| formula | space group | theory | remark | result |
|---|---|---|---|---|
| rhombohedral Ti5Al2C3(0001)/cubic PbS(111) | - | r²SCAN+rVV10 with HSE06 band edges | this method failed a lab check: a barrier's change between two metals on one substrate | hole barrier 0.864 eV |
| HfZrSi | Fmmm, orthorhombic | r2SCAN meta-GGA | - | volume 18.9 Å³ per atom |